Calculations on the reaction Ru(tmm)(CO)3 → C7H5O3Ru* + H* (by C-H scission; Ru(tmm)(CO)3 = tricarbonyl(trimethylenemethane)ruthenium) at a full inhibitor layer of acetic acid (bound by AcOH → C2H3O2* + ½ H2; 7.6 per nm²), less one molecule per cell, on bare Ru(0001) (1.57 nm² cell, gas at 10 Pa) with transition-state theory on r2SCAN+rVV10 (remark: not checked against measurements; assumes that the H is carried off; with estimated vibrations) yield a log10 of the net rate per site in s⁻¹, ignoring competing reactions (150 °C) of -18.6, a log10 of the net rate per site in s⁻¹, ignoring competing reactions (250 °C) of -15.3 and a log10 of the net rate per site in s⁻¹, ignoring competing reactions (350 °C) of -13.0.
Calculations on gaseous Sn(tBu)Cl3 with PBE0-D3(BJ) yield a dipole moment of 4.29 D, a HOMO energy of -8.17 eV, a calculated HOMO-LUMO gap of 6.17 eV, a zero-point energy of 327.4 kJ/mol, a standard entropy at 298 K of 457 J/(mol K) and a harmonic wavenumber of the strongest infrared band of 376 cm-1.
With LAK on r2SCAN geometries, we obtain for an In atom (bonded to 5 O at 2.03 to 2.32 Å) in amorphous phase of In-Ga-Zn-O with 3:1:2 cation stoichiometry (defect-free, quenched sample 6) (remark: such values missed their lab check, which had only other elements; a learned potential made the glass) a quadrupole coupling C_Q of ¹¹⁵In of -113 MHz.
Calculations on the gas-phase dissociative ionization e⁻ + GaHEt2 → GaEt2 + H⁺ + 2 e⁻ with B2GP-PLYP-D3(BJ)//ωB97X-D3(BJ) (remark: not checked against measurements) yield a thermochemical threshold energy at 0 K of 16.90 eV.
With harmonic transition-state theory on rev-vdW-DF2, we obtain for the reaction SiCl2CH3* → SiClCH3* + Cl* on Mo(110) (remark: this method missed its lab check on barriers; further bonds break past the saddle) a log10 of the forward rate constant in s⁻¹ (200 °C) of 13.0, a log10 of the forward rate constant in s⁻¹ (300 °C) of 13.0, a log10 of the forward rate constant in s⁻¹ (400 °C) of 12.9 and a log10 of the backward rate constant in s⁻¹ (300 °C, per site at unit coverages) of 8.8.
Calculations on an In atom (bonded to 6 O; 3.96 Å from the defect) at an O vacancy holding one H (charge +1; as H on metal; the missing O was bonded to 4 In and 1 Zn; nearest metals Zn at 1.9 Å, In at 2.4 Å, In at 2.6 Å, In at 2.8 Å and In at 2.8 Å) in amorphous In-Zn-O with In:Zn = 5:1 with r2SCAN (remark: not checked against measurements; a learned potential made the glass; without the cell's charged background, about 0.2 eV higher per unit of positive charge; with the core hole its sign may differ) yield an initial-state In 1s binding-energy shift (relative to its element's mean in the defect-free film) of -0.48 eV and an initial-state In 1s binding-energy shift (relative to the same atom without the defect) of -0.07 eV.
Calculations on the etch step (*O)3Si(NH2) + HCl(g) → (*O)3SiCl + NH3(g) (HCl replacing NH2) on α-cristobalite SiO2(101) slab terminated by 4.9 single Si–OH groups per nm² of surface (1.63 nm² cell) with r2SCAN+rVV10 yield a highest occupied level of the slab (before the step, relative to vacuum) of -7.45 eV, a lowest unoccupied level of the slab (before the step, relative to vacuum) of -1.41 eV, a highest occupied level of the slab (after the step, with any gaseous product gone, relative to vacuum) of -8.23 eV and a lowest unoccupied level of the slab (after the step, with any gaseous product gone, relative to vacuum) of -1.58 eV.
Calculations on a tetragonal PbTiO3(001) thin film (space group P4mm) with vanadium (001) top and bottom electrodes shorted together (16 cation planes thick, ending in TiO2 below and PbO above, bcc V strained to fit the film, abrupt single-domain model, at the bottom electrode) with PBEsol with a finer k-mesh on r2SCAN+rVV10 geometries (remark: the same calculation in r2SCAN+rVV10 missed its lab check; the electrode is strained by up to 7.9%; carriers spilled into the film in r2SCAN+rVV10, so barriers and fields reflect a pinned band edge, not the interface; sensitive to the k-mesh; includes any change in the interface's bonding) yield a change in the electron barrier on polarization switching (pointing away from the electrode minus toward it) of 0.36 eV.
Calculations on the HfN(100) surface step HfHN(a) → HfH(a) + N(a) (Hf/N-terminated face) with rev-vdW-DF2 (remark: this method missed its lab check; the program warned about an electronic state; the saddle has no imaginary mode on a rigid slab; the top lies below the separated reactants or products) yield an activation barrier from the adsorbed reactant of 2.80 eV.
With ωB97M(2)//PBE0-D3(BJ), we obtain for the gas-phase reaction InCl2(SMe) → InCl2 + SMe (remark: not checked against measurements) a bond dissociation enthalpy at 298 K of 274.7 kJ/mol.
With a collision-limit estimate on ωB97M(2)//PBE0-D3(BJ), we obtain for the gas-phase reaction BMe2(OH) → BMe2 + OH (remark: not checked against measurements) a log10 of an upper bound on the high-pressure rate constant in s⁻¹ (200 °C) of -50.5, a log10 of an upper bound on the high-pressure rate constant in s⁻¹ (300 °C) of -38.4 and a log10 of an upper bound on the high-pressure rate constant in s⁻¹ (400 °C) of -29.9.
With B2GP-PLYP-D3(BJ)//ωB97X-D3(BJ), we obtain for the gas-phase dissociative electron attachment e⁻ + InH(NMe2) → InH + NMe2⁻ (remark: not checked against measurements) a thermochemical threshold energy at 0 K of 0.65 eV.
With r2SCAN ΔSCF on r2SCAN+rVV10 geometries, we obtain for a Cl atom (in Cl3Mo; bonded to Mo, and to 2 W of the surface) of the adsorbed product of the step MoCl4* → MoCl3* + Cl* (earlier: MoCl5 dissociates at its bond to Cl) on bare W(110) (coverage 0.88 per nm²) (remark: its lab check passed, but had no case like this; the product may have lower forms) a core-level Cl 2p3/2 binding energy (from the Fermi level, calibrated to one measured line) of 198.87 eV.
With CCSD(T)//ωB97X-D3(BJ), we obtain for the formation of Ti(SiCl3)Cl3 from TiCl4 and SiCl2 via gas-phase insertion (remark: the same calculation in ωB97M-V missed its lab check on activation energies; a lower saddle may exist; its basis overbinds saddles with such heavy atoms, so the barrier is probably too low) an activation enthalpy at 298 K (from separated reactants, singlet path) of -5.8 kJ/mol.
With HSE06 ΔSCF on r2SCAN+rVV10 geometries, we obtain for a C atom (bonded to 3 H and Al) of intact adsorbed AlMe2Cl on clean β-Si3N4(0001) slab (coverage 0.67 per nm²) (remark: not checked against measurements; the surface is metastable, as it has a lower form; at best metastable, as a reacted form is lower) a core-level C 1s binding-energy shift (relative to C bonded to 3 H and Al in gaseous AlMe2Cl) of 0.25 eV.
Calculations on monoclinic (P21/c) HfO2 with La on 12.5% of the cation sites, Ce on 6.25% of the cation sites and compensating vacancies on 3.12% of the O sites (stress-free, one quasi-random Hf26La4Ce2O62 cell) with r2SCAN+rVV10 (remark: not checked against measurements) yield a mean optical permittivity of 4.69.
With transition-state theory on r2SCAN+rVV10, we obtain for the reaction [C4H12NSi]* + Ru(tmm)(CO)3 → [C4H12NSi]Ru(tmm)(CO)2* + CO (Ru(tmm)(CO)3 = tricarbonyl(trimethylenemethane)ruthenium) at a full inhibitor layer of bis(dimethylamino)dimethylsilane (bound by SiMe2(NMe2)2 + H* → SiC4H12N* + C2H7N; 1.4 per nm²) on Cu2O(100) with 5.6×10¹⁴ cm⁻² bridging OH (copper native oxide model) (1.43 nm² cell, gas at 10 Pa) (remark: not checked against measurements; an unconfirmed saddle; with estimated vibrations) a log10 of the prefactor of the reaction from the adsorbed state in s⁻¹ (250 °C) of 12.3 and a log10 of the rate constant of the reaction from the adsorbed state in s⁻¹ (250 °C) of -8.9.
Calculations on the gas-phase silylation MoO2Cl2 + SiH2Cl2 → MoO2(SiHCl2)Cl + HCl with r2SCAN-D4//ωB97X-D3(BJ) (remark: not checked against measurements) yield an activation enthalpy at 298 K (from separated reactants, singlet path) of 156.4 kJ/mol.
Calculations on a Se-on-O substitution in rock-salt MgO (neutral, 1e20 defects/cm³) with HSE06 (partly with r2SCAN force constants) + T-matrix and Boltzmann transport (remark: the same calculation in r2SCAN missed its lab check) yield a lattice thermal conductivity at 200 K of 55.1 W/(m K), a lattice thermal conductivity at 400 K of 29.4 W/(m K) and a lattice thermal conductivity at 600 K of 19.9 W/(m K).
Calculations on an O vacancy near the interface of amorphous Al2O3 on amorphous InGaZnO4 (2.4 Å into the amorphous InGaZnO4 from interface 1, at a site bonded to 2 Ga + 1 Zn) with HSE06 (remark: one site in one model; a metastable level; the glass itself may hold the carrier; this method missed its lab check) yield a transition level above valence band of amorphous InGaZnO4 (+1/0) of 2.35 eV, a transition level below conduction band of amorphous InGaZnO4 (+1/0) of 0.27 eV, a transition level above valence band of amorphous Al2O3 (+1/0) of 1.94 eV and a transition level below conduction band of amorphous Al2O3 (+1/0) of 3.50 eV.
Calculations on the complex formed by a native O interstitial and a native O interstitial in monoclinic HfO2 (charge -1, spin 1/2, about C1 symmetry, nucleus: Hf with 7 O at 2.05 to 2.25 Å, 3.02 Å from the atom with the most spin) with PBEsol on HSE06 geometries (remark: this charge is never the stable one; the isotropic part lacks core polarization) yield an isotropic ¹⁷⁷Hf hyperfine coupling a of -9.26 MHz and an axial ¹⁷⁷Hf hyperfine coupling b (A∥ = a + 2b) of -0.29 MHz.
Calculations on the reaction cyclo[CH(Si)CHCHCHCH]* → (Cp)* + Si* on Si-terminated C54-TiSi2(111) with rev-vdW-DF2 (remark: the surface itself rearranges) yield a Si-C distance in the transition state (breaking bond) of 2.40 Å, a magnitude of the transition state's imaginary frequency (rigid slab) of 65 cm-1, a net Bader charge on the adsorbate in the transition state of -0.45 e and a zero-point correction to the forward barrier of -0.03 eV.
Calculations on a two-atom system of uncharged Br and Hg in free space (lowest electronic state found, spin-unrestricted) with scalar-relativistic r2SCAN yield a net number of unpaired spins (2.4 Å apart) of 1.
Calculations on the transition state of the gas-phase reaction MoO2Br2 + Si(CH3)(OSiH3)3 → MoO2(CH3)Br + SiBr(OSiH3)3 (singlet path; second reactant: a molecular model of a methyl; surface modeled: a low-k organosilicate) with ωB97X-V (remark: another of the model's groups binds in the highest saddle, which may lie too low) yield a Si-Br distance (forming bond) of 2.46 Å and a Si-Br Mayer bond order (forming bond) of 0.70.
With r2SCAN+rVV10 with PBEsol's Born charges and ε∞, we obtain for Ba-substituted Ruddlesden-Popper Sr3Ti2O7 (2 Ba on Sr sites per 2 f.u.) (lowest arrangement found, stress-free, space group I4/mmm, the ideal Ruddlesden-Popper cell's axes a ≤ b, single domain at 0 K and fixed strain) (remark: this method missed its lab check; functionals disagree over twofold along one direction) a lowest principal static permittivity of 31.2, a middle principal static permittivity of 310 and a highest principal static permittivity of 323.
With scalar-relativistic r2SCAN, we obtain for a two-atom system of uncharged Te and La in free space (lowest electronic state found, spin-unrestricted) an expectation value of S² (1.4 Å apart) of 3.76, an expectation value of S² (1.5 Å apart) of 3.76, an expectation value of S² (1.6 Å apart) of 3.76, an expectation value of S² (1.8 Å apart) of 3.76, an expectation value of S² (2 Å apart) of 0.75 and an expectation value of S² (2.2 Å apart) of 0.75.
With DD-r2SCAN, we obtain for a Cu-on-In substitution in bixbyite In2O3 (in its lowest form at each charge) (remark: the supercell may bias an open shell's anisotropy; not checked against measurements) a slope of the formation energy with tensile biaxial strain in the (001) plane (charge -1, Fermi level at the valence band top, minimum over orientations) of 18 meV/%, a slope of the formation energy with tensile biaxial strain in the (001) plane (charge -1, Fermi level at the valence band top, maximum over orientations) of 47 meV/%, a slope of the formation energy with tensile strain under uniaxial stress along [110] (charge -1, Fermi level at the valence band top, minimum over orientations) of -24 meV/% and a slope of the formation energy with tensile strain under uniaxial stress along [110] (charge -1, Fermi level at the valence band top, maximum over orientations) of 56 meV/%.
Calculations on the aqueous cleavage of the Si-Si bond of Si(OH)-Si under the dimer of a nine-atom cage cut from Si(100) and capped with H (a cluster model of silicon) by HF (3 further explicit waters, etchant at 1 mol/L, associative path) with r2SCAN-D4/SMD//B3LYP-D4 (remark: this method missed its lab check; in ωB97M-V/SMD it lies below a neighboring minimum, so is no barrier from that side) yield a Gibbs energy of the first transition state relative to the separated reactants (Si-F forms and 2 H transfers, 25 °C) of 46.0 kJ/mol.
With transition-state theory on RPBE with r2SCAN+rVV10's prefactor, we obtain for a single Mo adatom on Cu(100) with Si in a quarter of its top layer (remark: not checked against measurements; the adatom is metastable, as it's lower once it enters or rearranges the surface; functionals disagree on its spin; the added element's arrangement is assumed; the prefactor is assumed, and may be tenfold off; only a scale, as the barrier is under 3 kT) a rate per path of exchange with a surface atom (25 °C) of 6.6e+11 s⁻¹, a rate per path of exchange with a surface atom (100 °C) of 9.4e+11 s⁻¹, a rate per path of exchange with a surface atom (250 °C) of 1.4e+12 s⁻¹ and a rate per path of exchange with a surface atom (400 °C) of 1.8e+12 s⁻¹.
Calculations on an As-on-O substitution in monoclinic Ga2O3 (on the O site with 4 Ga neighbours at a mean 2.01 Å, net spin 0 μB at charge +5 and 1 μB at charge +4) with r2SCAN (remark: it has rearranged away from the named sites; the same atoms are lower as another defect; one charge is never the lowest (negative U); an unsure charge correction; this method missed its lab check) yield a transition level above valence band (+5/+4) of 1.48 eV and a transition level below conduction band (+5/+4) of 1.54 eV.
Calculations on the dissociation of adsorbed RhI3 into adsorbed RhI2 and I on Rh(111) with harmonic transition-state theory on rev-vdW-DF2 (remark: this method missed its lab check on barriers) yield a log10 of the forward rate constant in s⁻¹ (200 °C) of 10.0, a log10 of the forward rate constant in s⁻¹ (300 °C) of 10.5, a log10 of the forward rate constant in s⁻¹ (400 °C) of 10.8, a log10 of the backward rate constant in s⁻¹ (300 °C, per site at unit coverages) of 10.3 and a log10 of the reaction probability per collision from the gas (300 °C) of 0.0.
With DD-r2SCAN, we obtain for the O interstitial in 4H-SiC (net spin 1 μB at charge -1 and 0 μB at charge -2, in a metastable form at charge -1) (remark: one charge is never the lowest (negative U)) a transition level above valence band (-1/-2) of 1.03 eV and a transition level below conduction band (-1/-2) of 2.47 eV.